compound, system, functional, remark, ¹¹⁵In C_Q [MHz], quadrupole asymmetry parameter η
a-InGaZnO4 (cooling rate 3 K/ps), "In atom (bonded to 6 O at 2.07 to 2.25 Å), defect-free, quenched sample 2", DFT (r2SCAN), "such values missed their lab check, which had only other elements; a learned potential made the glass", -139, 0.89